Simulation summary

According to TASK, Ca2BiI (R-3m) (on the lattice of Sr2BiI) has an average electron effective mass of 0.57 m0.
At the r2SCAN+D3(BJ) level, C3H5N9 (P-1) (external pressure of 3 GPa) shows an average electron effective mass of 1.77 m0.
According to vdW-DF2, HgZn4S3Se2 (Imm2) has an average electron effective mass of 0.09 m0.
At the rVV10 level, C2H8CdI2N4S2 (P2_1/c) shows an average electron effective mass of 0.70 m0.
At the LDA (VWN) level, half-Heusler TiNiPb shows an average electron effective mass of 0.78 m0.
According to r2SCAN meta-GGA, LuTiTaO6 (P-31c) has an average electron effective mass of 1.73 m0.
According to GGA-PBEsol, cesium hexafluorostannate (Cs2SnF6) (Fm-3m) has an average electron effective mass of 0.70 m0.
At the r2SCAN+rVV10 level, C16H11ClO (P1) (under uniaxial strain of +0.75% in the [010] direction) (remark: doubtful) shows an average electron effective mass of 5.46 m0.
According to r2SCAN meta-GGA, Li2CaPbCl6 (R3) (under uniaxial strain of +3% in the [0001] direction) has an average electron effective mass of 1.16 m0.
According to LAK, anti-K2NiF4-type Ca4Bi2O (under uniaxial strain of +1.5% in the [100] direction) has an average electron effective mass of 0.23 m0.
According to HSE06 hybrid DFT, ordered Hg0.2Mg0.8S (I-4) (uniaxial [110] strain of +4.5%, laterally clamped) has an average electron effective mass of 0.28 m0.
According to r2SCAN+D3(BJ), Ba2Ag2ZnO2S2 (I4/mmm) has an average electron effective mass of 0.22 m0.
According to r2SCAN+D3(BJ), 3R-molybdenum diselenide (under uniaxial strain of -2% in the [0001] direction) has an average electron effective mass of 0.61 m0. In experiments on MoSe2 (P63/mmc), the electron mass is 0.8 m_e (monolayer).
According to SCAN, FrKLuAgCl6 (F-43m) has an average electron effective mass of 0.35 m0.
According to GGA-PBEsol, Ga2Al2PAs3 (P3m1) (under uniaxial strain of +1% in the [0001] direction) (remark: doubtful) has an average electron effective mass of 0.08 m0.
According to GGA-PBEsol, beta-quartz germanium dioxide (P6_222) has an average electron effective mass of 0.39 m0.
According to r2SCAN+D3(BJ), In2SeS (Cm) has an average electron effective mass of 0.29 m0.
At the WC level, InAlB2P4 (I-42m) (remark: doubtful) shows an average electron effective mass of 0.47 m0.
At the r2SCAN meta-GGA level, Ba3In2O6 (I4/mmm) (under uniaxial strain of -1.5% in the [100] direction) shows an average electron effective mass of 0.36 m0.
At the GGA-PBEsol level, Y3GaO6 (Cmc21) (+0.8% uniaxial strain along [100]) shows an average electron effective mass of 0.46 m0.
According to mBJ, H6InGaN2F6 (Cm) has an average electron effective mass of 0.70 m0.
At the HISS+SOC level, LiLu2NbO6 (P2_1/c) (under biaxial strain of +0.8% in the (010) plane) shows an average electron effective mass of 1.34 m0.
At the GGA-PBEsol level, layered perovskite strontium pyroniobate (Cmc2_1) shows an average electron effective mass of 0.89 m0.
According to DFT-LDA, lithium cyanamide (Li2CN2) (I4/mmm) ((001) plane strained biaxially by +1%, remaining dimensions unchanged) has an average electron effective mass of 0.71 m0.